Al2InBSb4 (P3m1) by PET-MAD-S 1.6 (machine-learned potential) -> cell volume per atom 28 Å^3/atom
SnMgNa2 (P63/mmc), -1.5% isotropic strain within the (0001) plane by PBEsol+SOC -> calculated band gap 0.0 eV
Ca3PCl3 perovskite by rSCAN -> electron band mass 0.47 m₀
tin(II) sulfide (SnS), 2D sheet by DFT (LDA) -> ionisation energy 4.6 eV
AgAu2Ge (P-6m2) by PET-OMat-S (machine-learned potential) -> elastic stiffness constant C11 76.66 GPa, elastic stiffness constant C12 82.94 GPa, elastic stiffness constant C13 80.75 GPa, elastic stiffness constant C33 130.5 GPa, elastic stiffness constant C44 10.58 GPa
Pd4Au3Ag (C2/m) by DFT-PBE -> calculated band gap 0.0 eV
Na3Cl2I (P-3m1) by PET-MAD-S 1.6 (machine-learned potential) -> incompressibility 24 GPa
WMoAl10 (P312), +2% uniaxial strain along [11-20] by MACE-MPA-0 (machine-learned potential) -> total energy per atom referenced to zero strain 3.563 meV atom⁻¹, σ_uniaxial (tensile > 0) 3.751 GPa